Task: estimate the r²SCAN+rVV10 result for triclinic (CH₃NH₃)₂AgRuCl₆ [P1̄].
Answer: shortest N–H bond length 1.03 Å, shortest C–H bond length 1.09 Å, shortest Ru–Cl bond length 2.37 Å and shortest Ag–Cl bond length 2.70 Å

Task: estimate the DFT (r2SCAN) result for orthorhombic Ru₆FeV₅ [Cmmm].
Answer: shortest V–Ru bond length 2.55 Å and shortest Fe–Ru bond length 2.60 Å